DFT results

| Compound | Symmetry | Method | Band strength A of the most intense infrared absorption [km/mol per formula unit] | Summed intensity of all IR-active modes per unit volume [km/mol per Å³] | Strength of the most intense infrared absorption line normalised to the summed strength of all lines [%] | Maximum zone-center phonon frequency without the nonanalytic correction [cm^-1] |
|---|---|---|---|---|---|---|
| CaCu3O4 | Pm-3n | r²SCAN+U | 1868 | 44.63 | 49 | 567 |